When InNbRu2 (Fm-3m) (on the lattice of HfRu2In) is calculated with r2SCAN, the average nearest-neighbor distance is 2.781 angstrom and the average distance from the Nb site to its 8 nearest neighbors is 2.781 angstrom.

When Co4Al3Sn (P4/mmm) (on the lattice of Co4Al3Ge) is calculated with PBEsol, the average nearest-neighbor distance is 2.437 angstrom and the average distance from the Sn site to its 8 nearest neighbors is 2.573 angstrom.